DFT results

Ag diffusion in bulk Ru; DFT-r2SCAN (remark: this method missed its lab check); diffusion activation energy Q, including any defect formation 4.79 eV
Si diffusion along the Σ5 (001) twist grain boundary in bcc Mo; DFT-PBEsol (remark: the same calculation in r2SCAN missed its lab check); activation energy for diffusion along [310] (including any defect formation energy) 2.66 eV; activation energy for diffusion along [1̄30] (including any defect formation energy) 2.66 eV; activation energy difference relative to bulk diffusion, along the easiest direction -1.42 eV; activation energy in the easiest direction minus the bulk value, plus the segregation energy -2.22 eV